{"formula": "tetragonal palladium monosulfide(100)", "case": "terminated by 2 S over 3 Pd, from the bulk band edges", "xc": "r2SCAN", "electron affinity [eV]": 5.08}
{"formula": "Sr4(CN2)N2(100)", "sg": "#62", "case": "terminated by Sr over N, N and Sr, from the bulk band edges", "xc": "HSE06", "remark": "The ionisation energy lies outside the usual range, so it may be wrong", "electron affinity [eV]": -0.18}